GFN1-xTB (tight binding) run on zinc-blende GaN (F-43m) finished: relative energy vs. the wurtzite polymorph = -10.90 meV per atom
PBE run on TaAg (Cmmm) finished: atomic volume = 18 Å³/atom
PET-MAD-S 1.6 (machine-learned potential) run on MoGa (P213, cubic) finished: heat of formation = 0.0 eV per atom
PBEsol run on HfZrTi2O8 (Pm, monoclinic), -1.5% axial strain in the [010] direction (remark: doubtful) finished: harmonic mean of the directional hole effective masses = 1.129 m_0